Calculated properties

1. orthorhombic SrHfO3 (space group Pnma): r²SCAN Hf 5d PDOS per atom integrated over occupied states 1.8, band center ε_5d − E_VBM of occupied Hf states -2.64 eV, O 2p PDOS per atom integrated over occupied states 5.1, band center ε_2p − E_VBM of occupied O states -1.60 eV
2. K3LiTl2I6 (space group C2/m): r2SCAN+rVV10 K 3p PDOS per atom integrated over occupied states 6.0, band center ε_3p − E_VBM of occupied K states -12.99 eV, Tl 6s PDOS per atom integrated over occupied states 2.0, band center ε_6s − E_VBM of occupied Tl states -3.73 eV, Tl 6p PDOS per atom integrated over occupied states 1.0, I 5p PDOS per atom integrated over occupied states 5.6